DFT results

| compound | space group | case | method | remark | CBM effective mass [m0] |
|---|---|---|---|---|---|
| Rb2MgZnAu2Te4 | #21 | - | DFT-HSE06 | - | 0.25 |
| SrCa5S6 | #12 | - | DFT-HSE06 | doubtful | 0.40 |
| SbTeCl | P3m1 | - | HISS+SOC | - | 0.18 |
| Au3Al3SeS5 | Cm | - | HISS | doubtful | 0.30 |
| TeSePtS6 | #8 | - | rev-vdW-DF2 | doubtful: it relaxed to a cell whose proportions differ from the given one's by over 8% | 0.35 |
| InGaSTe | #160 | atomically thin sheet, 2 layers thick | HISS | - | 0.20 |
| PdTl2Br6 | #225 | - | mTASK | - | 0.68 |
| Cs2Zn2STe2 | C2/m | - | DFT-r2SCAN | - | 0.36 |
| K3ScH5F | #1 | - | DFT (LDA) | - | 1.13 |
| orthorhombic perovskite KNbO3 | - | - | GLLB-SC | - | 0.65 |
| CsRb3Pd2Se4 | #8 | - | vdW-DF-cx | - | 0.74 |
| Cs2ReFBr5 | #107 | - | optPBE-vdW | not the ground state | 1.57 |